Calculated properties

harmonic transition-state theory on rev-vdW-DF2 gives breakdown of Al(CH3)2 already adsorbed on ruthenium (10-15) into Al(CH3)* and CH3* (remark: this method missed its lab check on barriers) a log10 of the forward rate constant in s⁻¹ at 200 °C of 12.6, a log10 of the forward rate constant in s⁻¹ at 300 °C of 12.6, a log10 of the forward rate constant in s⁻¹ at 400 °C of 12.7 and a log10 of the reverse rate constant in s⁻¹ at 300 °C, per site at unit coverages of 7.4.
harmonic transition-state theory on r2SCAN+rVV10//rev-vdW-DF2 predicts that the dissociation step AlH2(N(CH3)2)(ad) → AlH2(ad) + N(CH3)2(ad) on the Mo(110) slab (remark: the same calculation in rev-vdW-DF2 missed its lab check on barriers) has a log10 of the forward rate constant in s⁻¹ at 200 °C of 7.8, a log10 of the forward rate constant in s⁻¹ at 300 °C of 8.8, a log10 of the forward rate constant in s⁻¹ at 400 °C of 9.4, a log10 of the reverse rate constant in s⁻¹ at 300 °C, per site at unit coverages of 7.7 and a base-10 logarithm of the reactive sticking coefficient at 300 °C of 0.0.
harmonic transition-state theory on RPBE//rev-vdW-DF2 predicts that the reaction Ir(MeCp)(cod)* → Ir(MeCp)* + cod* on Ir(211) (cod: 1,5-cyclooctadiene) (remark: DFT didn't follow the whole path; an earlier saddle may be higher) has a log10 of the forward rate constant in s⁻¹ at 200 °C of 4.9, a log10 of the forward rate constant in s⁻¹ at 300 °C of 6.4, a log10 of the forward rate constant in s⁻¹ at 400 °C of 7.5, a log10 of the reverse rate constant in s⁻¹ at 300 °C, per site at unit coverages of -12.6 and a base-10 logarithm of the reactive sticking coefficient at 300 °C of -3.2.
harmonic transition-state theory on optB88-vdW//rev-vdW-DF2 predicts that breakdown of Rh(CH2CHCH2)(CO) already adsorbed on rhodium (211) into Rh(CH2CHCH2)* and CO* (remark: the same calculation in rev-vdW-DF2 missed its lab check on barriers; the saddle is mainly another motion than the bond's breaking) has a log10 of the forward rate constant in s⁻¹ at 200 °C of 8.3, a log10 of the forward rate constant in s⁻¹ at 300 °C of 9.1, a log10 of the forward rate constant in s⁻¹ at 400 °C of 9.6 and a log10 of the reverse rate constant in s⁻¹ at 300 °C, per site at unit coverages of 8.3.